With r2SCAN, we obtain for scheelite hafnium germanate a static dielectric constant of 16.2.